Computed values

According to r²SCAN, Ba2HfS4 (space group I4/mmm) (-0.75% biaxial strain in the (001) plane) has a calculated smallest direct gap of 1.302 eV.